Computed values

- AlN, Si dopant on an Al site paired with a missing Al atom (Si_{Al}–v_{Al}), charge 0, spin 1, about C1 symmetry, nucleus: Al with 4 N at 1.86 to 1.92 Å, 5.03 Å from the atom with the most spin: HSE06 ²⁷Al C_Q -3.77 MHz, EFG asymmetry (V_xx − V_yy)/V_zz 0.06, Voronoi atomic spin population ρ 0.000 electrons, PAW-sphere s spin population of the atom -0.003 electrons, net p-electron spin within the atom's projector augmented-wave sphere -0.005 electrons, d-orbital spin population in the atom's PAW sphere 0.004 electrons
- α-Al2O3 (space group R-3c), Mo dopant on an Al site (Mo_{Al}), charge -1, spin 1, about C3 symmetry, nucleus: Al with 6 O at 1.85 to 2.00 Å, 3.57 Å from the atom with the most spin, mean of 3 alike: r2SCAN on HSE06 geometries ²⁷Al C_Q -5.53 MHz, Voronoi atomic spin population ρ 0.003 electrons